Task: estimate the HSE06 hybrid DFT result for C1 N1 Nb1 Ti1 (Pmm2) (remark: doubtful: it includes the strain energy of another functional's geometry).
Answer: enthalpy of formation -0.74 eV per atom

Task: estimate the rev-vdW-DF2 result for LiSnAs (R-3m).
Answer: enthalpy of formation -0.38 eV per atom

Q: What does r²SCAN+D3(BJ)-ATM give for P4 Si1 Sn1 Zn2 (I-4)?
A: The enthalpy of formation is -0.33 eV per atom.

Task: estimate the HSE06 hybrid DFT result for La1 Mg2 O6 Ta1 (R-3) (remark: doubtful: it includes the strain energy of another functional's geometry).
Answer: enthalpy of formation -3.04 eV per atom

Q: What does DFT (PBEsol) give for Cd4 S1 Se1 Te3 Zn1 (Cm)?
A: The enthalpy of formation is -0.45 eV per atom.

Task: estimate the MACE-MPA-0 (machine-learned potential) result for Al2 As1 Ga2 In2 Sb5 (P1).
Answer: enthalpy of formation -0.17 eV per atom

Q: What does DFT (PBEsol) give for Al2 Pd1 (I4/mmm)?
A: The enthalpy of formation is -0.60 eV per atom.

Task: estimate the r2SCAN meta-GGA result for SrAu2Si2 (I4/mmm).
Answer: enthalpy of formation -0.53 eV per atom

Task: estimate the BLYP result for Co3 Pt1 Sr2 (R-3m) (remark: doubtful: it includes the strain energy of another functional's geometry).
Answer: enthalpy of formation -0.11 eV per atom

Q: What does r2SCAN meta-GGA give for Pd1 S2 Se1 Sn1 (C2/m) (remark: doubtful: it includes the strain energy of another functional's geometry)?
A: The enthalpy of formation is -0.42 eV per atom.

Task: estimate the HSE06 hybrid DFT result for Cr2 Mg1 O5 (Cmcm) (remark: doubtful: it includes the strain energy of another functional's geometry).
Answer: enthalpy of formation -1.95 eV per atom

Task: estimate the r²SCAN+SOC result for Al4 P5 Sc1 (I-4).
Answer: enthalpy of formation -0.79 eV per atom

Task: estimate the HSE06 hybrid DFT result for In1 W1 Zr2 (P4/mmm).
Answer: enthalpy of formation -0.17 eV per atom

Q: What does DFT (PBEsol) give for Ag2 Mg1 S4 Sn1 (I-4)?
A: The enthalpy of formation is -0.55 eV per atom.

Q: What does AM05 give for Cs2PbClBr5 (I4mm)?
A: The enthalpy of formation is -1.47 eV per atom.

Task: estimate the MACE-MPA-0 (machine-learned potential) result for Zr3AuN (Pm-3m).
Answer: enthalpy of formation -0.99 eV per atom

Task: estimate the AM05 result for Pt3 Ti1 (I4/mmm).
Answer: enthalpy of formation -0.83 eV per atom

Task: estimate the PET-OMat-S (machine-learned potential) result for Mg3Ti3In2 (Amm2).
Answer: enthalpy of formation -0.02 eV per atom

Task: estimate the BLYP result for Ir1 Rh3 (Pm-3m) (remark: doubtful: it includes the strain energy of another functional's geometry).
Answer: enthalpy of formation 0.06 eV per atom

Q: What does DFT-LDA give for CsKMg2P2 (P4mm)?
A: The enthalpy of formation is -0.70 eV per atom.

Task: estimate the DFT-LDA result for Hf1 Te1 (P63mc).
Answer: enthalpy of formation -0.23 eV per atom

Q: What does r²SCAN+rVV10 give for Se1 Sn1 Te3 Zr1 (P3m1)?
A: The enthalpy of formation is -0.54 eV per atom.

Q: What does HSE06 hybrid DFT give for Hf1 Ru2 Sn2 Zr1 (P-4m2)?
A: The enthalpy of formation is -0.40 eV per atom.

Q: What does DFT (PBEsol) give for Ge2 O6 Sn1 (Ima2)?
A: The enthalpy of formation is -1.54 eV per atom.

Task: estimate the DFT (PBEsol) result for Al1 Ga2 N4 Sc1 (I-4).
Answer: enthalpy of formation -1.02 eV per atom

Q: What does MACE-MPA-0 (machine-learned potential) give for Au1 Pd1 Pt2 Sr8 (P-1)?
A: The enthalpy of formation is -0.56 eV per atom.

Q: What does WC give for Br2 Ca1 Zn1 (R-3m)?
A: The enthalpy of formation is -1.26 eV per atom.

Q: What does r2SCAN meta-GGA give for Ir2 Si1 (Fm-3m)?
A: The enthalpy of formation is -0.53 eV per atom.

Q: What does HSE06 hybrid DFT give for wurtzite BeTe (remark: doubtful: it includes the strain energy of another functional's geometry)?
A: The enthalpy of formation is -0.49 eV per atom.

Task: estimate the MS0 result for Cd1 Ni6 Ta1 (P4/mmm) (remark: doubtful: it includes the strain energy of another functional's geometry).
Answer: enthalpy of formation -0.11 eV per atom

Task: estimate the PET-OMat-S (machine-learned potential) result for Fe2 Mn1 Pd3 (P4/mmm) (remark: not the ground state).
Answer: enthalpy of formation -0.09 eV per atom

Task: estimate the DFT-LDA result for Al1 Si2 Y1 (P-3m1) (remark: doubtful: it includes the strain energy of another functional's geometry).
Answer: enthalpy of formation -0.50 eV per atom